Calculated properties

HSE06 ΔSCF on r2SCAN+rVV10 geometries predicts that a C atom (in C5H7NiO2; bonded to O and 2 C; one of 2 alike) of the adsorbed product of the step O-H* + Ni(acac)2 → O-Ni(acac)* + Hacac on (101) face of alpha-cristobalite SiO2 carrying 4.9 hydroxyls per square nanometre as single silanols (coverage = 0.61/nm2) (remark: not checked against measurements; the product may have lower forms) has a core-level C 1s binding-energy shift (relative to C bonded to O and 2 C in gaseous Ni(acac)2) of 0.72 eV.
r2SCAN ΔSCF on r2SCAN+rVV10 geometries predicts that a C atom (in C5H7O2, which has no bond to the surface; bonded to O and 2 C; one of 2 alike) of reacted acetylacetone (enol) (split into C5H7O2 (with no bond to the surface) and H (on N)) on GaN(10-10) with one NH2 on each surface Ga atom and one H on each surface N atom (coverage = 1.01/nm2) (remark: not checked against measurements; other products may be lower) has a C 1s binding energy shift referenced to the C bonded to O and 2 C in gas-phase Hacac, C-O bond length 1.25 Å, C-C bond lengths 1.43 to 1.50 Å of -2.07 eV, an initial-state part of the C 1s shift (relative to C bonded to O and 2 C in gaseous Hacac, C-O 1.25 Å, C-C 1.43 to 1.50 Å) of -0.75 eV and a final-state (screening) part of the C 1s shift (relative to C bonded to O and 2 C in gaseous Hacac, C-O 1.25 Å, C-C 1.43 to 1.50 Å) of -1.32 eV.
r2SCAN ΔSCF on r2SCAN+rVV10 geometries predicts that a C atom (in C6H19N2Si, which has no bond to the surface; bonded to 3 H and N; C-N 1.46 Å) of reacted SiMe2(NMe2)2 (turned into C6H19N2Si (with H from the slab, with no bond to the surface)) on O/TiN(111) (1 ML in bulk-continuation N sites, 1/3 of the O present as OH) (coverage = 1.08/nm2) (remark: not checked against measurements; an idealized termination; other products may be lower; the hole is probably overscreened in this small cell; a charge-transfer final state, so the main line may lie higher) has a vacuum-referenced C 1s binding-energy shift (work function of the adsorbate-free surface added) vs. gas-phase SiMe2(NMe2)2 (C bonded to 3 H and N) of -0.36 eV.
r2SCAN ΔSCF on r2SCAN+rVV10 geometries gives a C atom (in C12H31MoN4; bonded to 3 H and N; C-N 1.46 Å; one of 2 alike) of reacted Mo(NtBu)2(NMe2)2 (turned into C12H31MoN4 (with H from the slab, on O)) on Si(100)-(2×1), with one OH and one H on each dimer, and every OH on the same side of the row (coverage 0.42 per nm²) (remark: not checked against measurements; the surface is metastable, as it has a lower form; other products may be lower) a C 1s core-level BE shift referenced to C bonded to 3 H and N in the isolated Mo(NtBu)2(NMe2)2 precursor of -1.21 eV, an initial-state part of the C 1s shift (relative to C bonded to 3 H and N in gaseous Mo(NtBu)2(NMe2)2) of 0.02 eV and a final-state (screening) part of the C 1s shift (relative to C bonded to 3 H and N in gaseous Mo(NtBu)2(NMe2)2) of -1.23 eV.
HSE06 ΔSCF on r2SCAN+rVV10 geometries predicts that a C atom (in C6H18N3Zr; bonded to 3 H and N; one of 6 alike) of the adsorbed product of the step O-H* + Zr(NMe2)4 → O-Zr(NMe2)3* + HNMe2 on hydroxylated wurtzite ZnO(10-10), with 3.0 terminal OH, 3.0 bridging OH and 3.0 H2O per nm² (coverage 0.75 per nm²) (remark: not checked against measurements; the product may have lower forms) has a C 1s core-level binding-energy shift relative to C bonded to 3 H and N in gaseous Zr(NMe2)4, averaged over 8 such atoms of -0.88 eV.
PBEsol ΔSCF on r2SCAN+rVV10 geometries predicts that a C atom (in a molecule with no bond to the surface; bonded to 3 H and C) of intact adsorbed Pt(MeCp)Me3 on amorphous Al2O3 surface at a coverage of 7.2 OH per nm² (coverage = 0.90/nm2) (remark: not checked against measurements; one small patch, and a learned potential made the glass; the surface is metastable, as it has a lower form) has a core-level C 1s binding-energy shift (relative to C bonded to 3 H and C in gaseous Pt(MeCp)Me3) of -1.24 eV.
r2SCAN ΔSCF on HSE06 geometries gives a C atom (bonded to 1 H at 1.11 Å and 3 Si at 1.86 to 1.90 Å; bonded to the added H; 1.1 Å into the 4H-SiC from the interface at the C face (000-1) of 4H-SiC) at interstitial H (charge 0; spin moment 1 μB; 2.1 Å into the 4H-SiC from the interface at the C face (000-1) of 4H-SiC) in a stack of nitrided SiO2 on the (0001) and (000-1) faces of 4H-SiC (remark: atoms' shifts narrowly missed their lab check; one small model of the interface; the mean of any spin-split line) a C 1s binding energy shift with respect to the same atom without the defect of -2.02 eV.
PBEsol ΔSCF on r2SCAN+rVV10 geometries gives a C atom (bonded to 3 H and Pt; one of 3 alike) of intact adsorbed Pt(MeCp)Me3 on bare Ru(0001) (coverage 0.99 per nm²) (remark: not checked against measurements; partly dissociated, with a bond stretched by over 18%; at best metastable, as a reacted form is lower) a C 1s binding energy plus the adsorbate-free surface's work function, minus the 1s binding energy of C bonded to 3 H and Pt in gas-phase Pt(MeCp)Me3 of -0.87 eV.
PBEsol ΔSCF on r2SCAN+rVV10 geometries predicts that a C atom (bonded to 3 H and C; 1.6 Å above the adsorbate-free surface's top heavy atom) of intact adsorbed Hf(NEt2)4 on hydroxylated m-HfO2(-111) with terminal and bridging OH coverages of 2.3 and 2.3 nm⁻² (coverage = 0.57/nm2) (remark: not checked against measurements; at best metastable, as a reacted form is lower) has a core-level C 1s binding-energy shift (relative to C bonded to 3 H and C in gaseous Hf(NEt2)4) of -0.28 eV.
PBEsol ΔSCF on r2SCAN+rVV10 geometries predicts that a C atom (bonded to H, 2 C and Co; C-C 1.50 to 1.51 Å, C-Co 2.02 Å) of intact adsorbed CoCp2 on bare Ir(111) (coverage 0.98 per nm²) (remark: not checked against measurements; partly dissociated, with a bond stretched by over 18%; may be in another magnetic state) has an EB(C 1s) + Φ(adsorbate-free surface) − EB(C 1s of C bonded to 4 H in gas-phase CH4) of -1.63 eV.
r2SCAN ΔSCF on r2SCAN+rVV10 geometries predicts that a C atom (bonded to H and 2 C, and to Ga of the surface) of intact adsorbed MgCp2 on bare GaAs(110) surface (coverage = 0.74/nm2) (remark: not checked against measurements; partly dissociated, with a bond stretched by over 18%) has a carbon 1s core-electron binding energy shift (ΔCEBE) relative to the C site bonded to H, 2 C and Mg in a free magnesocene molecule of -0.98 eV, an initial-state component of the C 1s core-level binding energy shift, referenced to C bonded to H, 2 C and Mg in isolated gas-phase MgCp2 of 0.83 eV and a carbon 1s shift, final-state (screening) part, relative to C bonded to H, 2 C and Mg in gaseous magnesocene of -1.81 eV.
PBEsol ΔSCF on r2SCAN+rVV10 geometries predicts that a C atom (bonded to 3 H and C) of intact adsorbed Si(nPr)(OMe)3 on hydroxylated monoclinic ZrO2(-111), with 4.5 bridging OH per nm² (coverage 0.75 per nm²) (remark: not checked against measurements; a bond of the surface opens) has a core-level C 1s binding-energy shift (relative to C bonded to 3 H and C in gaseous Si(nPr)(OMe)3) of -0.15 eV.
r2SCAN ΔSCF gives substitutional As on the Si site paired with substitutional Be on the Si site (As(Si)–Be(Si)) in 4H-silicon carbide (4H polytype, charge -1, on the Si site with 4 C at 1.89 to 1.90 Å, atom: C with 2 Si at 1.86 Å, 1 As at 1.88 Å and 1 Be at 1.91 Å, 1.9 Å from the defect) (remark: such values missed their lab check) a C 1s binding energy shift with respect to the corresponding site in the pristine bulk of -0.53 eV, a C 1s BE shift referenced to the mean over C sites in the pristine host of -0.51 eV, a C 1s BE shift due to initial-state effects, relative to the same lattice site in the pristine bulk of -0.42 eV and a final-state term of the C 1s CLS (referenced to the equivalent site in the defect-free bulk) of -0.11 eV.
RPBE ΔSCF on r2SCAN+rVV10 geometries predicts that a C atom (bonded to 2 C and S, and to Co of the surface) of intact adsorbed PhSH on bare Co(0001) (coverage 1.19 per nm²) (remark: not checked against measurements; at best metastable, as a reacted form is lower) has a core-level C 1s binding-energy shift (relative to C bonded to 2 C and S in gaseous PhSH, after adding the adsorbate-free surface's work function) of -1.40 eV.
RPBE ΔSCF on r2SCAN+rVV10 geometries predicts that a C atom (in C6H14N; bonded to H, N and 2 C; one of 2 alike) of the adsorbed product of the step SiH3(NiPr2) → SiH3* + NiPr2* on adsorbate-free W(110) (coverage = 0.88/nm2) (remark: not checked against measurements; the product may have lower forms) has a core-level C 1s binding-energy shift (relative to C bonded to H, N and 2 C in gaseous SiH3(NiPr2), after adding the adsorbate-free surface's work function) of -1.09 eV.
HSE06 ΔSCF on r2SCAN+rVV10 geometries gives a C atom (bonded to 2 H, O and C; one of 4 alike) of intact adsorbed Si(OEt)4 on bare Ge(100), with buckled dimers (p(2×2)) (coverage 0.78 per nm²) (remark: not checked against measurements) a ΔEB(C 1s) relative to gas-phase tetraethyl orthosilicate (C bonded to 2 H, O and C) of -0.25 eV.
PBEsol ΔSCF on r2SCAN+rVV10 geometries predicts that a C atom (bonded to 3 H and Al; one of 3 alike) of intact adsorbed AlMe3 on anatase TiO2(001) hydroxylated to 4.7 terminal OH groups/nm² (coverage = 0.78/nm2) (remark: not checked against measurements; the real surface's full reconstruction is left out; at best metastable, as a reacted form is lower) has a C 1s core-level shift (CLS) referenced to C coordinated by 3 H and Al in the free AlMe3 molecule of -1.40 eV.
r2SCAN ΔSCF on r2SCAN+rVV10 geometries predicts that a C atom (bonded to 3 H and C; one of 2 alike) of intact adsorbed iPrOH on clean cubic TaN(100) in a distorted geometry (coverage = 0.65/nm2) (remark: not checked against measurements; the thin slab distorts; the surface is metastable, as it has a lower form; the slab is probably too thin, so it may be 0.4 eV off; the hole is probably overscreened in this small cell) has a core-level C 1s binding-energy shift (relative to C bonded to 3 H and C in gaseous iPrOH, a mean over 2 such atoms, after adding the adsorbate-free surface's work function) of -1.01 eV and a final-state (screening) part of the C 1s shift (relative to C bonded to 3 H and C in gaseous iPrOH, a mean over 2 such atoms, after adding the adsorbate-free surface's work function) of -1.87 eV.
RPBE ΔSCF on r2SCAN+rVV10 geometries predicts that a C atom (in C14H17Ru; bonded to 2 C, and to 3 Ta of the surface) of reacted Ru(EtCp)2 (split into C14H17Ru (on Ta) and H (on Ta)) on adsorbate-free Ta(110) (coverage = 0.81/nm2) (remark: not checked against measurements; other products may be lower) has a core-level C 1s binding-energy shift (relative to C bonded to H, 2 C and Ru in gaseous Ru(EtCp)2, the higher in binding energy of 2 such, after adding the adsorbate-free surface's work function) of -1.16 eV.
HSE06 ΔSCF on r2SCAN+rVV10 geometries gives a C atom (in C5HF6O2; bonded to O and 2 C; one of 2 alike) of reacted hexafluoroacetylacetone (enol) (split into C5HF6O2 (on In) and H (on O)) on fluorinated bixbyite In2O3(111) with a bridging fluorine density of 3.4 × 10¹⁴ cm⁻² (coverage = 0.56/nm2) (remark: not checked against measurements; other products may be lower; less sure, as electrons probably drifted into a level that the hole pulls down) a core-level C 1s binding-energy shift (relative to C bonded to O and 2 C in gaseous Hhfac, a mean over 2 such atoms) of -1.29 eV.
HSE06 ΔSCF on r2SCAN+rVV10 geometries predicts that a C atom (in C5H7O2, which has no bond to the surface; bonded to 3 H and C; one of 2 alike) of reacted acetylacetone (enol) (split into C5H7O2 (with no bond to the surface) and H (on N)) on β-Si3N4 (0001) with surface densities of 6.0 nm⁻² for NH2 and 6.0 nm⁻² for NH (coverage = 0.67/nm2) (remark: not checked against measurements; other products may be lower) has a C 1s BE shift relative to the free Hacac molecule (C bonded to 3 H and C), 2-atom average of -2.14 eV.
RPBE ΔSCF on r2SCAN+rVV10 geometries predicts that a C atom (bonded to 3 H and Si; one of 3 alike) of intact adsorbed SiMe3(OH) on adsorbate-free Cu(111) (coverage = 1.14/nm2) (remark: not checked against measurements; the hole is probably overscreened in this small cell) has a core-level C 1s binding-energy shift (relative to C bonded to 3 H and Si in gaseous SiMe3(OH), after adding the adsorbate-free surface's work function) of -0.89 eV.
r2SCAN ΔSCF on r2SCAN+rVV10 geometries predicts that a C atom (in C5H9O2; bonded to 3 H and C; one of 2 alike) of reacted acetylacetone (enol) (turned into C5H9O2 (with H from the slab, on Si)) on Si0.5Ge0.5(100)-(2×1), with one H on each dimer atom (coverage 0.82 per nm²) (remark: not checked against measurements; one random arrangement of the alloy; other products may be lower) has a C 1s BE shift relative to the free Hacac molecule (C bonded to 3 H and C), 2-atom average of -1.81 eV, an initial-state part of the C 1s shift (relative to C bonded to 3 H and C in gaseous Hacac, a mean over 2 such atoms) of -0.28 eV and a final-state (screening) part of the C 1s shift (relative to C bonded to 3 H and C in gaseous Hacac, a mean over 2 such atoms) of -1.53 eV.
PBEsol ΔSCF on r2SCAN+rVV10 geometries gives a C atom (in C9H9O3Ru; bonded to O and Ru, and to Pt of the surface; C-O 1.17 Å, C-Ru 2.18 Å, C-surface Pt 2.02 Å) of the adsorbed product of the step Ru(dmbd)(CO)3 → C9H9O3Ru* + H* (Ru(dmbd)(CO)3 dissociates at a C-H bond of one of the diene's methyls; dmbd = 2,3-dimethylbutadiene) on Pt(111) slab with a p(2×2) array of O adatoms in threefold fcc positions (¼ monolayer) (coverage = 0.94/nm2) (remark: not checked against measurements; the program warned about the relaxation's electronic state; the product may have lower forms) a C 1s core-level shift (work function of the adsorbate-free surface added) with respect to C bound to O and Ru in gaseous Ru(dmbd)(CO)3 of -1.51 eV.